DFT results

Calculations on NaGaCl₃Br (space group Cm) (Cm ordering, 44% unlike pairs) with DFT-HSE06 (remark: doubtful: it includes the strain energy of another functional's geometry) yield an E − E(P1 ordering) of -2.204 meV per atom.
With DFT-PBEsol, we obtain for LiAgHgSnS₃Te (space group Cm) an E − E(P1 ordering) of 37.81 meV per atom.